Simulation summary

Within r2SCAN meta-GGA, trigermanium tetranitride (Ge$_3$N$_4$) (I$\bar{4}$3d, No. 220) is found to have a ΔH$_f$ of -0.08 eV per atom. In experiments on Ge3N4 (phase not stated), the formation enthalpy is -61.9 kJ/mol (298 K). ordered K$_{0.5}$Na$_{0.5}$BTeO$_5$ (C2, No. 5) was studied in r2SCAN meta-GGA, where its ΔH$_f$ equals -1.60 eV per atom. Na$_2$Ca(O$_2$)$_2$ (P2$_1$/c, No. 14) was studied in HSE06 hybrid DFT, where its ΔH$_f$ equals -1.42 eV per atom. Pr2ZrS5 (Pnma) was studied in r2SCAN meta-GGA, where its ΔH$_f$ equals -2.21 eV per atom. YPaO$_4$ (Fd$\bar{3}$m, No. 227) was studied in r2SCAN meta-GGA, where its ΔH$_f$ equals -4.00 eV per atom. Zr$_2$Cu$_3$ (I4/mmm, No. 139) was studied in r2SCAN meta-GGA, where its ΔH$_f$ equals -0.12 eV per atom. CdI2-type iridium ditelluride was studied in r2SCAN+D4, where its ΔH$_f$ equals -0.31 eV per atom. K$_2$Y$_4$Sn$_2$S$_{11}$ (P4/ncc, No. 130) was studied in r2SCAN+rVV10, where its ΔH$_f$ equals -1.71 eV per atom. Within r2SCAN meta-GGA, Ba$_4$Sc$_2$Hf$_2$O$_{11}$ (I4/mmm, No. 139) is found to have a ΔH$_f$ of -3.53 eV per atom. Within r2SCAN+rVV10, CaZn$_2$As$_2$ (P$\bar{3}$m1, No. 164) is found to have a ΔH$_f$ of -0.80 eV per atom. Within r2SCAN+rVV10, La4AlN5 (Cmc21) is found to have a ΔH$_f$ of -1.55 eV per atom. HfTa3PbB4 (Immm) was studied in r2SCAN meta-GGA, where its ΔH$_f$ equals -0.74 eV per atom.